Simulation summary

Formula  Symmetry  Case  Theory  Electron affinity (EA) [eV]
In₂AlSb₃(112̄0) slab  #156  9.1 Å thick layer  LAK  3.7